Simulation summary

Within hybrid DFT (HSE06), beta-LaSc3(BO3)4 in R32 (temperature: 100) is found to have a lattice thermal conductivity along the c axis at 100 K (BTE, HSE06) of 14.07 W/(m·K).